Al/Rh-terminated RhAl(110) with one Al atom 4.3 Å below the surface replaced by Ni | rev-vdW-DF2 (remark: this method missed its lab check on pure metals) | Ni-for-Al replacement energy (reference states: ferromagnetic solid for Ni, elemental solid for Al) 2.18 eV